We ran r²SCAN on HSE06 geometries on Nb on Zr's site next to interstitial H in monoclinic ZrO2 (P21/c) (charge +1, spin 1/2, about C1 symmetry, nucleus: Zr with 7 O at 2.05 to 2.28 Å, 3.43 Å from the atom with the most spin) (remark: hardly checked against measurements for such a metal; the isotropic part lacks core polarization; in a test radical the isotropic part was over 25% off the all-electron value) and found that its b(⁹¹Zr) (axial hf coupling, A∥ = a + 2b) is -0.31 MHz.
When a tantalum-on-hafnium substitution next to a fluorine-on-oxygen substitution (TaHf–FO) in HZO (HfZrO4) (No. 7) (polar orthorhombic phase, Hf and Zr in alternate (001) planes, charge -1, spin 1/2, on the O site with 2 Hf and 2 Zr at a mean 2.19 Å, about C1 symmetry, nucleus: Zr with 7 O at 2.04 to 2.31 Å, 3.17 Å from the atom with the most spin) is calculated with DD-PBE0 on HSE06 geometries (remark: hardly checked against measurements for such a metal; this charge is never the stable one; the isotropic part lacks core polarization), the b(⁹¹Zr) (axial hf coupling, A∥ = a + 2b) is -4.64 MHz.